Simulation summary

Q: What does LAK on r²SCAN geometries give for a Zn atom (bonded to 4 O; 2.60 Å from the defect) at interstitial H (charge +1; as a hydroxyl; nearest metals Zn at 2.6 Å, Zn at 2.6 Å, In at 2.8 Å, In at 2.9 Å and Ga at 3.2 Å) in amorphous InGaZnO4 of low density (5.24 g/cm³) (remark: such values missed their lab check; a learned potential made the glass)?
A: The ⁶⁷Zn quadrupolar coupling constant C_Q is -18.8 MHz.